## O solute at the Σ9 (111)/(1̄1̄5)[11̄0] asymmetric tilt GB in fcc Cu, one impurity atom per 1.00 nm²
r²SCAN results
remark: only its sign was checked against measurements
Δ(2γ_int) per solute atom in the Rice-Wang model, solute at its most stable site on either fracture surface (negative = embrittling): -1.49 eV
solute-induced change in work of separation, with the solute at its most stable site on either fracture surface: -0.24 J/m2

## Cu at the Σ3 (112)[11̄0] symmetric tilt grain boundary of bcc Mo, one impurity atom per 0.73 nm²
r²SCAN results
remark: only its sign was checked against measurements
Rice-Wang strengthening energy per solute atom (positive = strengthening, negative = embrittling), solute left at its as-cleaved site: -0.76 eV
ΔW_sep per unit area, no solute redistribution after cleavage: -0.17 J/m2

## Co at the [11̄00](112̄4) STGB in hcp Ru (tilt axis [11̄00], boundary plane (112̄4)), one impurity atom per 0.65 nm²
RPBE results
remark: only its sign in r2SCAN was checked against measurements
Δ(2γ_int) per solute atom in the Rice-Wang model, solute at its most stable site on either fracture surface (negative = embrittling): -0.34 eV

## substitutional S on Ni sites at the NiAl(110)/O-terminated α-quartz SiO₂(0001) coincidence interface, A = 1.74 nm² per solute, coincidence lattice of 15:8 surface meshes, azimuthal rotation 30°, SiO₂ strained by 2.9% and 0.8%
r²SCAN results
remark: this method missed its lab check; an idealized interface, with no sites tried inside the SiO2; the partner has distorted; a lower, rearranged form isn't counted; the conductor would break within itself first; the fracture surfaces are metastable; the bare oxygen-rich face may have a lower form
ΔW_sep per solute atom (Rice-Wang), solute on the NiAl fracture surface, negative for embrittlement: -0.77 eV
shift in the work of separation per unit interface area due to segregation, for cleavage leaving the solute on NiAl: -0.07 J/m2

## silicon at the Σ5 (210)[001] symmetric tilt grain boundary in fcc iridium, one impurity atom per 0.83 nm²
RPBE results
remark: only its sign in r2SCAN was checked against measurements; the fracture surfaces are metastable
Δ(2γ_int) per solute atom in the Rice-Wang model, solute at its most stable site on either fracture surface (negative = embrittling): -0.94 eV

## S_Al at the Σ3 (112)[11̄0] STGB in CsCl-type RhAl, one impurity atom per 0.87 nm²
RPBE results
remark: not checked against measurements
Δ(2γ_int) per solute atom in the Rice-Wang model, solute at its most stable site on either fracture surface (negative = embrittling): -2.27 eV

## Zr at the coincidence interface of Cu(111) with two sheets of graphene, one solute atom per 0.66 nm², matched at 12:13 surface cells, rotated by 16.1°, graphene strained by -1.5% and -1.5%
RPBE+D4 results
remark: the same calculation in r2SCAN missed its lab check; an idealized interface, with no sites tried inside the graphene
Δ(2γ_int) per solute atom in the Rice-Wang model, solute on the Cu fracture surface (negative = embrittling): 0.21 eV

## Sc-site Cu at the [001] symmetric tilt Σ5 (310) boundary in the L1₂ intermetallic Al₃Sc, one impurity atom per 1.06 nm²
GGA-PBEsol results
remark: not checked against measurements
Δ(2γ_int) per solute atom in the Rice-Wang model, solute at its most stable site on either fracture surface (negative = embrittling): -0.59 eV

## Al at the Rh(111)/α-quartz SiO₂(0001) coincidence interface with O-terminated SiO₂, A = 0.81 nm² per solute, coincidence lattice of 13:4 surface meshes, azimuthal rotation 13.9°, SiO₂ strained by -1.5% and -1.5%
r²SCAN results
remark: this method missed its lab check; an idealized interface, with no sites tried inside the SiO2; a lower, rearranged form isn't counted; the host has moments that may be an artifact; the fracture surfaces are metastable; the bare oxygen-rich face may have a lower form
Δ(2γ_int) per solute atom in the Rice-Wang model, solute on the Rh fracture surface (negative = embrittling): 1.66 eV
change in the Griffith work of interfacial separation due to the solute (solute on the Rh fracture surface): 0.33 J/m2

## C at the Σ3 (111)[1-10] symmetric tilt grain boundary in fcc Rh, one solute atom per 0.75 nm²
GGA-PBEsol results
remark: only its sign in r2SCAN was checked against measurements
Rice-Wang strengthening energy per solute atom (positive = strengthening, negative = embrittling), solute left at its as-cleaved site: -0.35 eV

## substitutional C on Si sites at the (131) twin boundary of C54-TiSi₂, one solute per 0.73 nm² of boundary, lattice parameters ordered a < b < c
GGA-PBEsol results
remark: not checked against measurements
Rice-Wang strengthening energy per solute atom (positive = strengthening, negative = embrittling), solute left at its as-cleaved site: -0.03 eV

## S substituting for Al at the Σ5 (310)[001] symmetric tilt grain boundary in θ-CuAl2, one solute atom per 0.91 nm²
GGA-PBEsol results
remark: not checked against measurements
Rice-Wang strengthening energy per solute atom (positive = strengthening, negative = embrittling), solute left at its as-cleaved site: -0.40 eV

## Ti at the coincidence interface of Ru(0001) with Al-terminated α-Al2O3(0001), A = 0.76 nm² per solute, coincidence lattice of 3:1 surface meshes, azimuthal rotation 30°, Al₂O₃ strained by -1.6% and -1.6%
r²SCAN results
remark: this method missed its lab check; an idealized interface, with no sites tried inside the Al2O3; the cell's two interfaces act on each other across the thin layer
Δ(2γ_int) per solute atom in the Rice-Wang model, solute on the Ru fracture surface (negative = embrittling): 0.17 eV
change in the Griffith work of interfacial separation due to the solute (solute on the Ru fracture surface): 0.04 J/m2

## interstitial C at the Σ9 (221)[1-10] symmetric tilt grain boundary in fluorite CoSi2, one impurity atom per 1.27 nm²
GGA-PBEsol results
remark: not checked against measurements
Δ(2γ_int) per solute atom in the Rice-Wang model, solute at its most stable site on either fracture surface (negative = embrittling): -0.85 eV

## interfacial Mn in the Rh(111)/Ti-TiN(111) coincidence interface (Ti-terminated TiN), A = 1.00 nm² per solute, coincidence lattice of 16:13 surface meshes, azimuthal rotation 13.9°, TiN strained by -0.4% and -0.4%
r²SCAN results
remark: this method missed its lab check; an idealized interface, with no sites tried inside the TiN; the conductor would break within itself first
Δ(2γ_int) per solute atom in the Rice-Wang model, solute on the Rh fracture surface (negative = embrittling): -0.25 eV
change in the Griffith work of interfacial separation due to the solute (solute on the Rh fracture surface): -0.04 J/m2

## Cl substitution for Mo at the (114)[11̄0] symmetric tilt GB in C11b-type MoSi₂, one impurity atom per 0.81 nm²
RPBE results
remark: not checked against measurements; the fracture surfaces are metastable
Δ(2γ_int) per solute atom in the Rice-Wang model, solute at its most stable site on either fracture surface (negative = embrittling): -5.90 eV